DFT-PBE run on Ge3Si3N8 (P-6), neutral Si vacancy, 28-atom cell (remark: doubtful: the moment doesn't fit the electron count, so bands are partly filled on this k-mesh) finished: net spin magnetization integrated over the cell = 3.577 μ_B, largest on-site spin moment = 0.636 μ_B
DFT-PBEsol run on MnS (R-3m, No. 166), Sb substituting for S, substitution level 1/14 (remark: doubtful: the moment doesn't fit the electron count, so bands are partly filled on this k-mesh) finished: net spin magnetization integrated over the cell = 0.709 μ_B, largest on-site spin moment = 3.941 μ_B
DFT-r2SCAN run on Sn4S5Se3 (R3m), Al substituting for Sn (next to 3 S and 3 Se), 1 in 8 finished: net spin magnetization integrated over the cell = 0.997 μ_B, largest on-site spin moment = 0.178 μ_B
DFT-PBE run on Zn2PI, neutral Zn vacancy (3-fold site) in a sheet, 36-atom cell (remark: doubtful) finished: net spin magnetization integrated over the cell = 0.500 μ_B, largest on-site spin moment = 0.049 μ_B
DFT-r2SCAN run on rhombohedral Ca3SiO5 (R3m), N substituting for O (site 1 of 9), 1 in 15 finished: net spin magnetization integrated over the cell = 1 μ_B, largest on-site spin moment = 0.480 μ_B
PBEsol+D3(BJ) run on epsilon-InSe, Sn substituting for In (site 2 of 2), doped at 1 in 16, biaxially strained by +1.5% in the (0001) plane (remark: doubtful: the moment doesn't fit the electron count, so bands are partly filled on this k-mesh) finished: net spin magnetization integrated over the cell = 0.556 μ_B, largest on-site spin moment = 0.086 μ_B
RPBE run on HfZr3O8 (I-42m), Bi substituting for Zr (site 1 of 2), 16.7% Bi finished: net spin magnetization integrated over the cell = 1 μ_B, largest on-site spin moment = 0.134 μ_B
DFT-r2SCAN run on Mg₂BiSb₃O₁₂ (Cmm2, No. 35), neutral vacant Mg site (site 1 of 2), periodic cell with 36 atoms finished: net spin magnetization integrated over the cell = 1.903 μ_B, largest on-site spin moment = 0.464 μ_B
DFT-r2SCAN run on BaSr₂Ti₃O₉ (P-3m1, No. 164), Sb substituting for Ti (site 1 of 2), substitution level 1/9 finished: net spin magnetization integrated over the cell = 0.984 μ_B, largest on-site spin moment = 0.110 μ_B
r²SCAN+D3(BJ) run on BiTeI (P3m1, No. 156), neutral I-on-Te antisite, periodic cell with 27 atoms (remark: doubtful) finished: net spin magnetization integrated over the cell = 0.250 μ_B, largest on-site spin moment = 0.024 μ_B
DFT-PBEsol run on Ga₂AlPAs₂ (P3m1, No. 156), Si substituting for Ga (next to 4 As), 25% Si-doped (remark: doubtful) finished: net spin magnetization integrated over the cell = 0.198 μ_B, largest on-site spin moment = 0.027 μ_B
DFT-PBEsol run on Li₂TaNbO₆ (R-3, No. 148), Ti substituting for Nb, substitution level 1/4 (remark: doubtful: the moment doesn't fit the electron count, so bands are partly filled on this k-mesh) finished: net spin magnetization integrated over the cell = 0.532 μ_B, largest on-site spin moment = 0.033 μ_B
DFT-PBE run on MgZn₃O₄ (Pm-3m, No. 221), neutral interstitial F, periodic cell with 32 atoms finished: net spin magnetization integrated over the cell = 1 μ_B, largest on-site spin moment = 0.433 μ_B
DFT-PBEsol run on Ga₃AlN₃P (Cm, No. 8), Zn substituting for Ga (site 3 of 3), 5.56% Zn-doped (remark: doubtful) finished: net spin magnetization integrated over the cell = 0.333 μ_B, largest on-site spin moment = 0.050 μ_B
DFT-PBEsol run on NbFeSb (F-43m, No. 216), neutral interstitial Cu, periodic cell with 24 atoms (remark: doubtful) finished: net spin magnetization integrated over the cell = 0.404 μ_B, largest on-site spin moment = 0.085 μ_B
revPBE+D3 run on GaAlN₂ (P3m1, No. 156), neutral vacant Ga site, periodic cell with 36 atoms (remark: doubtful) finished: net spin magnetization integrated over the cell = 3 μ_B
DFT-PBE run on MgHfSi₂O₇ (C2, No. 5), B substituting for Si, substitution level 1/6 finished: net spin magnetization integrated over the cell = 1 μ_B, largest on-site spin moment = 0.377 μ_B
DFT-r2SCAN run on InGaAl2O6 (P1), neutral F interstitial, 30-atom cell finished: net spin magnetization integrated over the cell = 1 μ_B, largest on-site spin moment = 0.516 μ_B
DFT-r2SCAN run on CoPtNiAl₃ (C2/m, No. 12), Au substituting for Pt, substitution level 1/4 (remark: doubtful) finished: net spin magnetization integrated over the cell = 6.216 μ_B
DFT (LDA) run on MgZnO2 (C2/m), neutral Mg vacancy (site 2 of 2), 32-atom cell finished: net spin magnetization integrated over the cell = 1.999 μ_B, largest on-site spin moment = 0.344 μ_B
DFT-PBEsol run on GaAlAsSb (Pmm2, No. 25), Fe substituting for Ga, 25% Fe-doped (remark: doubtful: the moment doesn't fit the electron count, so bands are partly filled on this k-mesh) finished: net spin magnetization integrated over the cell = 3.617 μ_B, largest on-site spin moment = 2.947 μ_B
r²SCAN+D3(BJ)-ATM run on HfSF₂ (P4/mmm, No. 123), neutral vacant F site, periodic cell with 32 atoms finished: net spin magnetization integrated over the cell = 1 μ_B, largest on-site spin moment = 0.072 μ_B
DFT-PBE run on GeSiO₄ (Cmmm, No. 65), Fe substituting for Si, substitution level 1/4 finished: net spin magnetization integrated over the cell = 2 μ_B, largest on-site spin moment = 1.618 μ_B
PBE+D3(BJ) run on Ba₃CdF₈ (Pm, No. 6), La substituting for Ba (site 1 of 3), substitution level 1/6 (remark: doubtful) finished: net spin magnetization integrated over the cell = 0.249 μ_B, largest on-site spin moment = 0.066 μ_B